1. the reaction Ir(cod)(Cp)* → Ir(cod)* + (Cp)* on Ir(111) precovered with 7.4 O per nm², 1.61 nm² cell, cod: 1,5-cyclooctadiene: harmonic transition-state theory on RPBE//rev-vdW-DF2 (remark: any barrier to entering the layer is left out; DFT didn't follow the whole path; may be too fast, as any rise to the separated fragments isn't counted) log10 of the reactive sticking coefficient at 300 °C, neglecting site blocking by the layer -27.5
2. the reaction RhCl(PF3)2* → Rh(PF3)2* + Cl* on Rh(100): harmonic transition-state theory on RPBE//rev-vdW-DF2 (remark: it probably has a faster way to split) base-10 logarithm of the reactive sticking coefficient at 300 °C 0.0
3. N₂H₄* → 2 NH₂* on N(CH₃)₂-precovered Mo(110) (4.5 N(CH₃)₂/nm²), 1.12 nm² surface supercell: harmonic transition-state theory on optB88-vdW//rev-vdW-DF2 (remark: the same calculation in rev-vdW-DF2 missed its lab check on clean surfaces' barriers; the barrier may be too high, as the path starts above the reactants' lowest state; the layer rearranges into a higher form than its reference, and a lower one may exist; any barrier to entering the layer is left out) log10 of the reactive sticking coefficient at 300 °C, neglecting site blocking by the layer -4.3
4. the reaction Ru(EtCp)(dmpd)* → Ru(dmpd)* + (EtCp)* on Ru(10-15) precovered with 5.9 O per nm², 1.69 nm² cell, dmpd: 2,4-dimethylpentadienyl: harmonic transition-state theory on rev-vdW-DF2 (remark: this method missed its lab check on clean surfaces' barriers; the barrier may be far too high, as the path may not begin at the reactant's lowest pose; the layer rearranges into a higher form than its reference, and a lower one may exist; the search may have missed a lower arrangement of the layer; may be too fast, as any rise to the separated fragments isn't counted) log10 of the reactive sticking coefficient at 300 °C, neglecting site blocking by the layer 0.0